Relaxed structures from a DFT study of these cases:
- an O vacancy with added H near the interface of amorphous Hf0.5Zr0.5O2 on amorphous SiO2
- an O vacancy near the interface of amorphous Hf0.5Zr0.5O2 on amorphous SiO2

They can include metastable forms and reference structures, such as a clean host or a free molecule. Learned potentials proposed many of the starting structures, and made any amorphous part.

A periodic cell (HHf20O149Si35Zr20, charge +2, net moment 1 μB), relaxed in r2SCAN:
225
Lattice="11 0 0 0 11 0 0 0 24.4819" pbc="T T T"
O 7.042 3.687 0.12
Hf 8.029 7.345 0.112
Si 8.004 2.367 0.205
Zr 3.275 10.739 0.218
O 1.209 3.271 0.549
O 0.767 8.651 0.464
Hf 4.337 7.581 0.897
O 7.042 1.24 0.951
O 9.323 2.787 1.099
Zr 10.629 4.643 1.126
Hf 10.793 10.27 1.24
O 1.577 0.24 1.305
O 6.255 7.984 1.262
O 8.716 5.809 1.419
O 9.041 8.709 1.399
Zr 7.273 10.066 1.488
O 3.977 0.849 1.869
O 3.345 9.201 1.921
O 9.103 0.137 2.018
Zr 2.248 2.122 2.063
O 0.633 5.933 2.309
O 4.235 3.314 2.478
O 3.445 6.674 2.477
Hf 5.701 1.912 2.679
O 5.836 10.784 2.923
O 0.269 1.63 3.025
O 7.409 2.978 2.979
O 0.249 9.109 2.953
Hf 9.304 1.902 3.109
Hf 7.885 4.95 3.087
O 9.82 4.154 3.234
Hf 1.683 7.636 3.214
O 1.748 3.614 3.43
Zr 9.377 8.298 3.428
O 7.562 9.159 3.358
O 5.954 5.467 3.549
Zr 3.698 10.451 3.502
Zr 3.929 4.99 3.63
O 2.608 1.056 3.968
O 8.317 6.644 4.232
O 8.236 0.617 4.4
Zr 0.38 5.035 4.355
O 10.951 7.146 4.489
O 2.213 6.004 4.635
O 2.732 8.741 4.551
O 5.452 1.655 4.659
Zr 6.683 10.186 4.873
Hf 1.162 2.03 5.002
O 10.032 2.355 5.214
O 4.67 10.181 5.227
O 3.918 3.884 5.374
O 7.595 4.41 5.405
O 9.327 9.089 5.367
Zr 6.576 6.266 5.515
O 4.531 6.296 5.603
O 6.162 8.245 5.561
O 0.366 0.191 5.683
O 1.274 3.9 5.878
Zr 9.286 0.359 6.108
O 10.169 5.324 6.063
Hf 4.107 8.353 6.105
Hf 4.504 2.186 6.323
Zr 9.869 7.338 6.316
Zr 9.021 3.656 6.548
Hf 2.77 5.162 6.611
O 2.49 1.664 6.65
O 7.364 10.639 6.755
O 8.013 6.726 7.092
O 8.45 1.829 7.23
Zr 0.978 10.066 7.193
O 0.486 8.025 7.315
O 2.936 9.768 7.314
O 3.075 7.045 7.411
O 4.954 0.563 7.559
O 5.967 2.874 7.625
O 9.941 10.327 7.813
O 3.454 3.74 8.012
O 5.047 8.64 8.021
O 1.236 5.475 8.119
O 0.027 2.97 8.166
Zr 6.856 0.965 8.266
O 5.67 5.751 8.426
Zr 1.861 2.272 8.545
O 8.826 4.291 8.472
O 1.101 0.347 8.75
Hf 7.718 5.978 8.979
Hf 1.772 7.28 8.954
Hf 4.047 10.489 9.005
Hf 5.156 3.884 9.268
Zr 10.789 4.606 9.348
O 3.43 1.383 9.594
O 9.609 6.448 9.607
Hf 4.92 7.342 9.618
O 3.293 8.623 9.585
O 6.087 10.399 9.619
O 8.473 1.061 9.749
O 0.547 8.83 9.81
Zr 10.191 10.801 9.785
O 6.96 7.546 10.001
O 6 2.147 10.143
O 3.423 6.088 10.072
O 6.938 4.533 10.271
O 1.383 3.54 10.418
O 0.941 6.192 10.627
Hf 7.959 2.822 10.738
O 9.095 9.283 10.771
O 4.024 3.748 11.041
O 9.796 3.675 11.008
Zr 10.455 7.705 10.998
Zr 7.073 9.414 11.08
O 10.949 0.931 11.15
O 3.919 10.649 11.364
Hf 4.161 1.75 11.53
O 5.105 8.362 11.457
Hf 2.515 5.062 11.591
Hf 0.258 2.64 12.011
H 8.926 6.632 12.34
Si 4.175 9.38 12.338
O 7.27 10.933 12.271
O 2.37 1.962 12.476
O 7.839 2.433 12.617
O 0.24 7.741 12.769
O 5.391 1.629 13.036
O 0.974 4.377 13.109
O 3.442 5.905 13.121
O 7.274 8.236 13.148
O 2.895 8.742 13.091
Si 6.941 1.21 13.214
Si 8.365 7.119 13.639
O 5.195 9.794 13.556
O 0.29 1.894 13.865
Si 1.83 1.458 13.972
O 1.989 10.886 14.097
Si 6.114 8.695 14.298
O 9.61 4.186 14.356
O 7.676 5.884 14.382
Si 0.051 7.587 14.36
Si 4.287 6.04 14.488
O 5.315 7.323 14.491
Si 2.314 9.38 14.488
Si 0.208 4.563 14.582
O 9.453 7.836 14.58
O 7.353 0.894 14.73
O 5.048 4.619 14.709
O 0.414 6.132 14.895
O 2.757 2.207 15.029
O 0.982 8.683 15.055
Si 8.379 4.718 15.299
O 6.998 9.375 15.465
O 3.41 9.312 15.666
O 0.657 3.829 15.936
O 7.185 3.766 15.853
O 3.434 6.294 15.855
Si 7.617 10.85 15.916
Si 5.567 3.903 16.081
O 4.912 2.448 16.39
O 9.177 10.921 16.359
Si 3.361 2.008 16.518
O 9.14 5.353 16.561
O 3.054 0.51 17.001
O 0.282 1.418 17.002
O 6.817 0.29 17.235
Si 3.346 9.944 17.161
Si 0.862 2.934 17.264
O 5.041 4.827 17.321
Si 4.163 6.204 17.314
O 2.467 2.925 17.511
Si 9.966 0.655 17.585
O 5.263 7.369 17.55
O 4.744 9.857 17.877
Si 8.896 5.7 18.115
O 2.342 9.069 18.07
O 7.562 6.534 18.244
O 9.117 1.815 18.372
Si 6.147 10.374 18.366
O 3.053 6.47 18.46
O 0.123 3.483 18.601
O 10.143 6.575 18.616
Si 6.41 7.518 18.687
O 6.997 9.029 18.679
O 10.296 10.543 18.715
O 8.677 4.348 18.96
Si 9.66 3.103 19.21
Si 2.565 7.873 19.154
O 5.94 0.247 19.685
O 1.171 7.616 19.857
Si 10.634 7.231 19.996
O 5.884 7.097 20.164
Si 9.845 10.187 20.232
O 3.616 8.355 20.308
O 9.821 8.582 20.383
O 8.386 10.762 20.611
O 9.667 2.844 20.823
Si 6.985 0.518 20.864
O 7.179 2.106 20.962
O 10.441 6.139 21.188
Si 4.708 7.537 21.188
O 10.91 10.889 21.239
Si 8.353 2.851 21.775
O 3.944 6.259 21.82
O 7.824 4.325 22.168
O 6.297 10.995 22.224
O 5.395 8.487 22.339
Si 0.424 0.318 22.693
O 0.994 1.853 22.695
Si 10.671 6.559 22.733
O 1.05 7.47 22.656
O 5.2 4.194 22.813
O 2.595 4.098 22.88
Si 3.879 5.125 22.987
O 1.718 10.258 23.032
Si 6.107 9.704 23.138
O 8.545 2.039 23.186
Si 6.682 4.614 23.29
O 9.442 7.426 23.267
Si 1.965 2.794 23.607
Si 1.601 8.639 23.585
O 6.741 6.155 23.69
O 10.813 5.32 23.782
O 10.422 0.007 23.897
O 7.492 9.311 23.895
O 3.182 8.587 23.954
O 3.079 1.783 24.233
O 3.919 5.903 24.403
O 5.243 10.177 24.457

A periodic cell (HHf20O149Si35Zr20, net moment 1 μB), relaxed in r2SCAN:
225
Lattice="11 0 0 0 11 0 0 0 24.4819" pbc="T T T"
O 7.074 3.661 0.121
Hf 8.052 7.342 0.125
Si 8.02 2.325 0.204
Zr 3.279 10.722 0.259
O 0.768 8.623 0.456
O 1.2 3.263 0.555
O 7.045 1.204 0.934
Hf 4.332 7.58 0.933
O 9.351 2.756 1.062
Zr 10.633 4.663 1.162
O 1.55 0.222 1.317
O 8.726 5.743 1.316
O 6.263 7.98 1.25
Hf 10.788 10.213 1.257
O 9.056 8.675 1.444
Zr 7.323 10.069 1.519
O 3.973 0.832 1.876
O 3.41 9.232 1.918
O 9.137 0.156 2.014
Zr 2.25 2.122 2.075
O 4.22 3.283 2.406
O 0.584 5.97 2.363
O 3.392 6.695 2.482
Hf 5.7 1.901 2.664
O 7.425 2.931 2.917
O 5.859 10.796 2.922
Hf 7.819 4.924 2.988
O 0.26 9.099 2.997
O 0.303 1.7 3.052
Hf 9.335 1.928 3.122
O 9.803 4.17 3.207
Hf 1.688 7.639 3.338
O 1.808 3.691 3.384
O 5.882 5.446 3.399
O 7.644 9.246 3.389
Zr 3.858 4.942 3.561
Zr 9.41 8.3 3.574
Zr 3.704 10.459 3.551
O 2.618 1.088 3.97
O 8.265 6.636 4.029
O 8.312 0.644 4.425
Zr 0.335 5.06 4.413
O 5.498 1.714 4.649
O 10.959 7.141 4.623
O 2.777 8.796 4.573
O 2.215 6.027 4.657
Zr 6.713 10.257 4.889
Hf 1.181 2.084 5.023
O 10.028 2.462 5.214
O 7.526 4.429 5.217
O 3.97 3.942 5.328
O 4.707 10.279 5.256
Zr 6.573 6.344 5.38
O 6.188 8.312 5.408
O 9.316 9.011 5.521
O 4.562 6.374 5.633
O 0.366 0.265 5.674
O 1.329 3.946 5.837
O 10.108 5.312 6.132
Zr 9.314 0.406 6.175
Hf 4.229 8.46 6.23
Hf 4.568 2.267 6.339
Zr 8.85 3.704 6.476
O 2.542 1.7 6.626
Hf 2.864 5.265 6.597
Zr 9.902 7.327 6.622
O 7.396 10.69 6.77
O 7.863 6.667 6.991
Zr 1.065 10.19 7.198
O 8.483 1.874 7.257
O 0.673 8.187 7.252
O 3.002 9.889 7.275
O 3.246 7.103 7.544
O 4.985 0.669 7.568
O 6.055 2.962 7.616
O 1.288 5.58 7.909
O 10.008 10.399 7.857
O 3.531 3.787 7.965
O 5.184 8.798 7.989
O 0.111 2.947 8.056
Zr 6.874 1.006 8.294
O 8.81 4.344 8.418
Zr 1.96 2.316 8.533
O 5.646 5.8 8.531
O 1.183 0.395 8.828
O 9.77 6.818 8.782
Hf 1.76 7.396 8.939
Zr 10.797 4.65 9.034
Hf 7.756 6.096 8.996
Hf 4.086 10.497 9.011
Hf 5.201 3.95 9.313
Hf 4.85 7.494 9.458
O 3.502 1.468 9.612
O 3.16 8.788 9.633
O 6.133 10.501 9.632
O 8.505 1.059 9.765
O 6.917 7.651 9.934
O 0.464 8.854 9.859
Zr 10.275 10.725 9.857
O 3.279 6.307 10.117
O 6.036 2.215 10.171
O 7.016 4.568 10.245
O 1.455 3.576 10.294
O 0.732 6.076 10.293
Hf 8.03 2.843 10.694
O 9.87 3.712 10.841
O 9.097 9.243 10.782
Zr 10.381 7.53 10.921
Zr 7.085 9.443 11.04
O 4.009 3.891 11.056
O 10.892 0.911 11.292
O 5.075 8.453 11.402
O 4.06 10.796 11.393
Hf 4.194 1.883 11.542
Hf 2.399 5.337 11.614
Hf 0.348 2.727 11.784
H 7.897 5.83 12.163
Si 4.206 9.486 12.322
O 7.271 10.899 12.345
O 1.006 7.081 12.362
O 2.358 1.899 12.5
O 7.914 2.422 12.567
O 5.449 1.719 13.045
O 0.969 4.397 12.95
O 2.805 9.045 12.984
O 9.703 7.348 13.114
O 7.263 8.123 13.059
Si 6.986 1.24 13.198
O 3.475 6.001 13.171
Si 8.167 6.76 13.253
O 5.202 9.735 13.615
Si 0.264 7.145 13.784
O 0.327 2.354 13.932
Si 1.727 1.513 13.975
O 1.385 10.955 14.1
Si 6.218 8.661 14.257
Si 1.978 9.477 14.313
O 9.506 4.042 14.4
Si 0.168 4.21 14.474
Si 4.309 6.089 14.533
O 5.391 7.326 14.609
O 0.723 8.486 14.552
O 7.401 0.967 14.738
O 5.048 4.648 14.744
O 0.244 5.889 14.738
O 7.9 6.099 14.687
O 2.776 1.99 15.074
O 7.202 9.379 15.334
Si 8.444 4.732 15.411
O 2.965 9.459 15.582
Si 7.754 10.857 15.834
O 7.177 3.845 15.923
O 3.437 6.323 15.901
O 0.68 3.827 15.979
Si 5.562 3.908 16.101
O 9.326 10.96 16.255
O 4.939 2.429 16.37
Si 3.398 1.969 16.568
O 9.271 5.183 16.704
O 0.38 1.409 17.038
Si 3.357 9.945 17.065
O 7.042 0.197 17.236
O 3.143 0.528 17.226
Si 0.911 2.945 17.297
O 4.926 9.788 17.309
O 4.976 4.766 17.363
Si 4.107 6.142 17.372
O 2.523 2.96 17.507
Si 10.027 0.664 17.55
O 5.204 7.278 17.706
O 2.541 9.054 18.122
Si 8.95 5.657 18.197
O 7.575 6.451 18.228
Si 6.164 10.267 18.196
O 9.164 1.839 18.302
O 2.974 6.396 18.503
O 0.179 3.446 18.666
O 10.16 6.601 18.658
O 6.942 8.932 18.683
O 10.307 10.544 18.691
Si 6.422 7.404 18.751
O 8.747 4.348 19.112
Si 9.699 3.06 19.241
Si 2.621 7.841 19.193
O 5.846 0.134 19.519
O 1.19 7.716 19.867
Si 10.667 7.264 20.028
Si 9.824 10.197 20.204
O 5.978 6.99 20.257
O 3.715 8.271 20.324
O 9.818 8.596 20.391
O 8.328 10.734 20.473
Si 6.891 0.424 20.72
O 9.626 2.688 20.828
O 7.099 2.01 20.89
O 10.486 6.155 21.2
Si 4.772 7.447 21.247
O 10.848 10.906 21.246
Si 8.278 2.729 21.741
O 3.955 6.188 21.838
O 7.781 4.218 22.12
O 6.236 10.859 22.075
O 5.424 8.385 22.413
O 1.081 7.468 22.647
Si 0.404 0.296 22.705
O 0.977 1.832 22.705
Si 10.702 6.559 22.759
O 2.599 4.066 22.897
O 5.206 4.151 22.861
Si 3.885 5.08 23.033
O 1.706 10.239 23.012
Si 6.115 9.67 23.133
O 8.465 1.942 23.161
Si 6.706 4.574 23.29
O 9.468 7.434 23.271
Si 1.948 2.769 23.628
Si 1.613 8.634 23.589
O 6.806 6.121 23.651
O 10.862 5.326 23.793
O 7.51 9.324 23.892
O 10.411 10.968 23.907
O 3.188 8.577 23.968
O 3.066 1.762 24.242
O 3.934 5.885 24.429
O 5.239 10.209 24.401

A periodic cell (HHf20O149Si35Zr20, charge +3), relaxed in r2SCAN:
225
Lattice="11 0 0 0 11 0 0 0 24.4819" pbc="T T T"
Hf 8.1 7.353 0.111
O 7.082 3.657 0.192
Si 8.073 2.344 0.252
Zr 3.309 10.686 0.278
O 0.851 8.601 0.501
O 1.259 3.263 0.574
O 7.095 1.196 0.942
Hf 4.396 7.529 0.937
O 9.39 2.784 1.131
Zr 10.69 4.658 1.17
O 8.785 5.724 1.3
O 6.312 8.004 1.283
Hf 10.826 10.189 1.266
O 1.601 0.2 1.446
O 9.103 8.674 1.446
Zr 7.349 10.036 1.49
O 3.98 0.82 1.924
O 3.433 9.177 1.949
O 9.187 0.161 2.035
Zr 2.284 2.137 2.081
O 4.253 3.27 2.433
O 0.59 5.992 2.415
O 3.444 6.635 2.498
Hf 5.746 1.865 2.565
O 7.46 2.908 2.947
Hf 7.871 4.896 2.925
O 5.885 10.734 2.865
O 0.292 9.068 3.021
O 0.342 1.718 3.113
Hf 9.35 1.907 3.145
O 9.826 4.161 3.263
Hf 1.744 7.623 3.301
O 1.823 3.71 3.409
O 5.932 5.412 3.43
O 7.701 9.233 3.391
Zr 3.707 10.438 3.536
Zr 3.888 4.907 3.604
Zr 9.453 8.288 3.584
O 8.319 6.588 4.003
O 2.792 1.195 4.171
Zr 0.327 5.086 4.426
O 8.352 0.624 4.461
O 5.62 1.598 4.546
O 2.785 8.778 4.589
O 2.24 6.024 4.689
O 10.997 7.145 4.691
Zr 6.738 10.247 4.828
Hf 1.143 2.113 5.017
O 4.721 10.251 5.224
O 9.956 2.457 5.337
O 7.536 4.4 5.316
Zr 6.622 6.317 5.314
O 3.876 3.848 5.388
O 6.205 8.289 5.393
O 0.284 0.263 5.563
O 9.336 8.977 5.568
O 4.615 6.278 5.688
O 1.262 3.951 5.886
Hf 4.362 1.974 6.005
Zr 9.279 0.499 6.238
O 10.109 5.307 6.204
Hf 4.264 8.394 6.212
Zr 8.853 3.753 6.574
Hf 2.814 5.249 6.608
Zr 9.995 7.348 6.616
O 2.33 1.603 6.712
O 7.392 10.732 6.741
O 7.9 6.657 6.999
Zr 1.142 10.239 7.035
O 3.004 9.761 7.184
O 0.721 8.25 7.32
O 4.793 0.568 7.422
O 5.724 2.835 7.375
O 8.474 1.928 7.512
O 3.325 7.028 7.632
O 10.199 10.489 7.864
O 1.26 5.614 8.03
O 5.172 8.813 7.982
Zr 6.635 1.018 8.149
O 3.293 3.836 8.067
O 0.05 2.991 8.229
Zr 1.896 2.317 8.612
O 8.704 4.311 8.672
O 9.873 6.789 8.78
O 1.583 0.228 8.889
Hf 3.832 10.545 8.938
O 5.835 5.562 8.98
Hf 7.843 6.217 8.956
Hf 1.762 7.396 9.027
Hf 5.034 3.719 9.128
Zr 10.807 4.736 9.188
Hf 4.875 7.504 9.437
O 3.751 1.715 9.598
O 5.784 10.813 9.63
O 8.292 0.359 9.658
O 6.973 7.856 9.665
O 3.188 8.747 9.675
O 6.608 2.578 9.795
Zr 10.404 10.53 9.813
O 0.525 8.784 10.031
O 3.329 6.266 10.143
Hf 8.57 2.357 10.262
O 1.433 3.575 10.424
O 0.798 6.149 10.587
Zr 7.169 9.71 10.595
O 10.524 1.317 10.691
O 9.168 9.197 10.776
O 9.845 3.827 10.944
O 8.642 6.126 10.994
O 4.126 3.824 11.073
Zr 10.249 7.511 11.055
O 5.212 8.567 11.282
H 8.873 5.25 11.366
O 3.744 10.792 11.376
Hf 2.532 5.115 11.48
Hf 4.082 1.823 11.623
Hf 0.225 2.745 11.982
O 8.177 2.092 12.175
Si 4.182 9.466 12.179
O 7.286 10.65 12.276
O 2.269 1.981 12.472
O 5.639 1.682 12.778
O 10.813 7.599 12.9
Si 7.144 1.103 12.956
O 2.983 8.734 12.998
O 0.694 4.38 13.152
O 3.191 5.893 13.15
O 7.461 8.051 13.259
O 5.183 9.842 13.47
O 0.137 1.705 13.695
Si 1.686 1.367 13.932
Si 6.058 8.606 13.95
O 1.956 10.809 14.011
O 5.192 7.306 14.229
O 9.328 4.404 14.381
Si 4.138 6.061 14.429
Si 2.46 9.349 14.427
O 7.494 0.815 14.527
Si 0.027 7.608 14.492
O 4.902 4.646 14.65
Si 10.959 4.609 14.608
Si 8.18 7.843 14.729
O 2.585 2.128 15.001
O 1.22 8.522 14.982
O 0.215 6.136 15.062
O 9.65 8.283 15.073
O 7.755 6.39 15.219
O 7.144 9.151 15.296
Si 8.281 4.867 15.544
O 3.514 9.411 15.655
O 0.424 3.708 15.849
O 7.032 3.882 15.826
O 3.388 6.408 15.827
Si 7.604 10.839 15.78
Si 5.419 3.948 16.032
O 4.773 2.486 16.302
Si 3.235 2.014 16.485
O 9.05 10.888 16.465
O 6.496 0.131 16.876
O 9.174 4.988 16.862
O 3.02 0.529 17.043
O 0.174 1.377 17.015
Si 0.713 2.917 17.228
Si 3.328 9.962 17.186
O 4.907 4.847 17.285
Si 4.118 6.268 17.279
O 2.323 2.959 17.43
O 5.279 7.386 17.458
Si 9.892 0.625 17.666
O 2.289 9.057 18.024
O 4.628 9.86 18.094
O 7.528 6.466 18.247
Si 8.852 5.592 18.319
Si 6.118 10.363 18.253
O 9.034 1.78 18.452
O 3.056 6.523 18.458
O 7.019 9.033 18.505
O 0.02 3.462 18.592
Si 6.406 7.524 18.621
O 10.079 6.536 18.716
O 10.28 10.512 18.765
Si 2.538 7.906 19.161
Si 9.617 3.049 19.311
O 8.616 4.314 19.268
O 6.204 0.375 19.471
O 1.14 7.634 19.84
O 5.859 7.185 20.103
Si 10.629 7.209 20.061
Si 9.891 10.153 20.304
O 3.561 8.353 20.355
O 9.811 8.552 20.457
O 8.462 10.761 20.713
Si 7.049 0.515 20.822
O 9.732 2.722 20.906
O 7.212 2.095 21.044
O 10.505 6.104 21.244
Si 4.697 7.534 21.184
O 0.009 10.823 21.272
O 4 6.208 21.802
Si 8.412 2.8 21.852
O 6.232 10.894 22.062
O 7.927 4.285 22.266
O 5.407 8.425 22.364
Si 0.501 0.28 22.728
O 1.056 1.818 22.725
O 1.131 7.467 22.656
O 5.282 4.171 22.835
Si 10.763 6.545 22.777
O 2.675 4.049 22.899
Si 3.949 5.092 22.99
Si 6.118 9.686 23.101
O 1.801 10.232 23.092
O 8.599 1.976 23.249
Si 6.751 4.593 23.348
O 9.533 7.422 23.298
Si 2.018 2.767 23.637
Si 1.681 8.603 23.62
O 6.798 6.136 23.739
O 10.948 5.328 23.833
O 7.513 9.31 23.867
O 10.499 10.957 23.929
O 3.254 8.54 24.002
O 3.097 1.748 24.314
O 3.983 5.873 24.407
O 5.265 10.229 24.399

A periodic cell (HHf20O149Si35Zr20, charge +1), relaxed in r2SCAN:
225
Lattice="11 0 0 0 11 0 0 0 24.4819" pbc="T T T"
O 7.06 3.665 0.163
Hf 8.079 7.351 0.165
Si 8.042 2.353 0.257
Zr 3.303 10.712 0.264
O 0.821 8.614 0.509
O 1.232 3.27 0.572
O 7.064 1.208 0.932
Hf 4.376 7.575 0.93
O 9.363 2.786 1.126
Zr 10.656 4.648 1.198
O 6.298 8.017 1.282
Hf 10.804 10.207 1.29
O 1.573 0.218 1.357
O 8.752 5.742 1.356
O 9.091 8.688 1.455
Zr 7.345 10.07 1.509
O 3.992 0.833 1.889
O 3.457 9.236 1.907
O 9.15 0.171 2.032
Zr 2.263 2.116 2.085
O 4.216 3.294 2.395
O 0.599 5.967 2.395
O 3.418 6.698 2.474
Hf 5.71 1.901 2.62
O 7.436 2.92 2.936
O 5.908 10.792 2.9
Hf 7.851 4.909 3.021
O 0.269 9.088 3.032
O 0.297 1.691 3.081
Hf 9.336 1.922 3.162
O 9.827 4.157 3.263
Hf 1.7 7.62 3.324
O 1.785 3.669 3.417
O 5.915 5.432 3.434
O 7.688 9.229 3.391
Zr 3.722 10.46 3.536
Zr 3.895 4.953 3.551
Zr 9.44 8.28 3.619
O 2.635 1.092 3.997
O 8.305 6.606 4.088
Zr 0.358 5.06 4.439
O 8.332 0.637 4.471
O 2.777 8.791 4.549
O 5.476 1.689 4.588
O 2.248 6.027 4.662
O 10.988 7.123 4.667
Zr 6.75 10.21 4.864
Hf 1.175 2.096 5.014
O 4.756 10.202 5.196
O 9.997 2.448 5.313
O 3.935 3.944 5.299
O 7.571 4.381 5.25
Zr 6.631 6.295 5.442
O 6.257 8.258 5.418
O 0.326 0.262 5.622
O 9.346 8.956 5.578
O 4.611 6.32 5.676
O 1.329 3.948 5.888
Zr 9.304 0.465 6.232
Hf 4.527 2.261 6.239
O 10.146 5.271 6.181
Hf 4.256 8.393 6.165
O 2.502 1.688 6.612
Zr 8.861 3.713 6.572
Hf 2.877 5.258 6.621
Zr 9.92 7.262 6.665
O 7.431 10.673 6.754
O 7.925 6.53 7.066
O 2.993 9.804 7.124
Zr 1.086 10.119 7.053
O 0.693 8.139 7.306
O 4.885 0.635 7.419
O 8.535 1.865 7.488
O 6.049 2.918 7.465
O 3.263 7.096 7.557
O 3.558 3.772 7.927
O 5.171 8.844 7.897
O 10.129 10.4 7.859
O 1.379 5.528 8.084
Zr 6.723 0.945 8.207
O 0.14 2.943 8.199
Zr 2.01 2.352 8.502
O 8.867 4.269 8.561
O 5.719 5.796 8.593
O 1.504 0.25 8.781
O 9.902 6.697 8.831
Hf 3.836 10.553 8.867
Hf 1.798 7.384 9.016
Hf 7.747 5.998 9.127
Hf 5.392 3.869 9.234
Zr 10.851 4.681 9.18
Hf 4.938 7.571 9.377
O 3.644 1.581 9.572
O 3.206 8.776 9.643
O 5.789 10.65 9.595
O 8.276 0.381 9.703
O 6.992 7.818 9.711
Zr 10.384 10.591 9.797
O 0.533 8.809 9.946
O 6.405 2.257 9.986
O 3.418 6.3 10.11
Hf 8.428 2.477 10.418
O 1.513 3.579 10.39
O 0.883 6.163 10.594
Zr 7.2 9.671 10.638
O 10.449 1.346 10.742
O 9.211 9.227 10.805
O 9.893 3.86 10.946
O 4.214 3.838 10.986
Zr 10.281 7.507 10.963
O 8.632 6.21 11.088
O 5.239 8.543 11.344
Hf 2.615 5.121 11.397
O 3.792 10.795 11.414
Hf 4.206 1.82 11.516
H 8.692 5.376 11.579
Hf 0.307 2.753 11.909
Si 4.205 9.465 12.194
O 8.13 2.156 12.316
O 7.268 10.675 12.305
O 2.406 2.034 12.434
O 10.817 7.583 12.844
O 5.606 1.672 12.879
Si 7.111 1.104 13.024
O 2.998 8.71 12.996
O 3.216 5.85 13.125
O 0.683 4.353 13.161
O 7.456 8.044 13.251
O 5.172 9.828 13.527
O 0.248 1.67 13.616
Si 1.804 1.402 13.861
Si 6.047 8.574 13.935
O 2.124 10.855 14.017
O 5.202 7.268 14.243
O 9.32 4.41 14.397
Si 4.139 6.027 14.41
Si 0.033 7.609 14.425
Si 2.483 9.351 14.41
O 7.491 0.793 14.584
Si 10.959 4.611 14.593
O 4.91 4.621 14.668
Si 8.183 7.834 14.711
O 1.188 8.578 14.921
O 2.603 2.194 14.995
O 0.229 6.147 15.034
O 9.655 8.27 15.035
O 7.747 6.389 15.219
O 7.15 9.119 15.308
Si 8.28 4.873 15.554
O 3.496 9.34 15.683
O 3.372 6.379 15.804
Si 7.588 10.787 15.804
O 0.406 3.721 15.859
O 7.034 3.89 15.872
Si 5.417 3.941 16.056
O 4.775 2.482 16.353
Si 3.226 2.015 16.474
O 9.029 10.839 16.506
O 6.472 0.086 16.893
O 9.177 5.015 16.869
O 3.002 0.513 16.992
O 0.144 1.372 17.008
Si 0.693 2.909 17.219
Si 3.298 9.949 17.181
O 4.889 4.852 17.297
Si 4.092 6.267 17.26
O 2.302 2.931 17.442
O 5.249 7.389 17.455
Si 9.876 0.613 17.674
O 2.247 9.07 18.038
O 4.582 9.865 18.12
O 7.497 6.457 18.247
Si 8.83 5.598 18.326
Si 6.079 10.348 18.275
O 3.021 6.532 18.432
O 9.014 1.77 18.454
O 6.972 9.017 18.548
O 0 3.45 18.589
Si 6.366 7.505 18.629
O 10.041 6.55 18.746
O 10.288 10.516 18.78
Si 2.51 7.907 19.158
Si 9.596 3.043 19.308
O 8.593 4.307 19.256
O 6.172 0.377 19.478
O 1.123 7.612 19.849
O 5.814 7.14 20.1
Si 10.607 7.212 20.091
O 3.543 8.352 20.342
Si 9.882 10.166 20.316
O 9.808 8.566 20.478
O 8.44 10.762 20.692
Si 7.03 0.518 20.823
O 9.708 2.728 20.902
O 7.195 2.097 21.034
Si 4.669 7.531 21.189
O 10.471 6.109 21.268
O 10.981 10.855 21.281
O 3.95 6.222 21.807
Si 8.388 2.81 21.853
O 6.225 10.891 22.062
O 7.893 4.296 22.239
O 5.402 8.43 22.34
O 1.017 1.831 22.737
O 1.085 7.479 22.668
Si 0.467 0.291 22.751
O 5.257 4.2 22.819
Si 10.72 6.552 22.809
O 2.644 4.068 22.9
Si 3.918 5.107 23.003
Si 6.119 9.679 23.104
O 1.764 10.239 23.079
O 8.575 1.99 23.245
Si 6.729 4.611 23.338
O 9.49 7.43 23.314
Si 1.99 2.781 23.645
Si 1.645 8.618 23.629
O 6.789 6.152 23.728
O 10.9 5.327 23.846
O 7.508 9.312 23.868
O 10.451 10.949 23.93
O 3.225 8.55 23.975
O 3.094 1.767 24.274
O 3.967 5.893 24.411
O 5.251 10.214 24.381
